DFT results

atomic Al adsorbed on Al-terminated θ-CuAl2(001) precovered with 10.9 O per nm², A = 1.46 nm² by optB88-vdW//rev-vdW-DF2 (remark: the same calculation in rev-vdW-DF2 missed its lab check on clean surfaces; the surface itself rearranges; the layer has a lower arrangement that the search missed; may include a further rebuilding of the surface) → formation energy (against Al(s)) -0.83 eV, change in adsorption energy from the clean surface (positive if weaker) -0.83 eV
CHNH/RuAl(100) (Al-terminated) by optB88-vdW//rev-vdW-DF2 (remark: the same calculation in rev-vdW-DF2 missed its lab check) → formation energy (against CH4(g), NH3(g) and H2(g)) 1.00 eV
chlorine-on-oxygen substitutional defect in InGaZnO4 (amorphous, 270 K/ps cooling), O site originally coordinated by Ga (1.82 Å) and two In (2.14, 2.32 Å), EF at the CBM, referenced to ½Cl2 and ½O2 by HSE06 (relaxed in HSE06) (remark: a learned potential made the glass; not checked against measurements; one site in one model; includes a lasting rearrangement of the glass) → formation energy (charge -1) 2.36 eV
MeCp adsorbed on Si-terminated ZrSi2(021) (axes c < a < b) by RPBE//rev-vdW-DF2 (remark: the same calculation in rev-vdW-DF2 missed its lab check) → formation energy (against CH4(g) and H2(g)) 7.21 eV
Ti(HN(CH3)2)CpN adsorbed on N/Ti-terminated TiN(100) by rev-vdW-DF2 (remark: this method missed its lab check) → formation energy (against Ti(s), CH4(g), NH3(g) and H2(g)) 5.13 eV
single hydrogen atom at an oxygen vacancy site in amorphous In-Ga-Zn oxide, cation ratio In:Ga:Zn = 4:1:1, mean over sites, Fermi level at the conduction band minimum, against ½O2 and ½H2 by DD-PBE0 (remark: a learned potential made the glass; not checked against measurements) → formation energy (charge +1) 3.26 eV
Al(CH2CHCH2)I adsorbed on Al/Rh-terminated RhAl(110) by RPBE//rev-vdW-DF2 (remark: the same calculation in rev-vdW-DF2 missed its lab check) → formation energy (against Al(s), CH4(g), HI(g) and H2(g)) 1.49 eV
adsorbed CH3CH2CH2C on Si-terminated tetragonal WSi2(112) by optB88-vdW//rev-vdW-DF2 (remark: the same calculation in rev-vdW-DF2 missed its lab check) → formation energy (against CH4(g) and H2(g)) 2.39 eV